Simulation summary

the reaction SiH3N(C(CH3)(NCH3))(CH3)* → SiH2N(C(CH3)(NCH3))(CH3)* + H* on Si-terminated CoSi2(111) by r2SCAN+rVV10//rev-vdW-DF2 (remark: the same calculation in rev-vdW-DF2 missed its lab check; the saddle is mainly another motion than the bond's breaking) => forward barrier E<sub>a</sub>,fwd, referenced to the adsorbed reactant 0.42 eV, E<sub>TS</sub> relative to the gas-phase reactant -0.83 eV
reaction Ir(hfac)(CO)2* → Ir(CF3C(O)CC(CF3)O)(CO)2* + H* on Ir(111), hfac: hexafluoroacetylacetonate by RPBE//rev-vdW-DF2 => forward barrier E<sub>a</sub>,fwd, referenced to the adsorbed reactant 1.00 eV, E<sub>TS</sub> relative to the gas-phase reactant 0.93 eV